Simulation summary

[r²SCAN] Al (space group Fm-3m), Hf_Al: μ(Hf) = 0 μ_B, relaxation volume = 7.4 Å^3, closest Hf-Al contact = 2.85 Å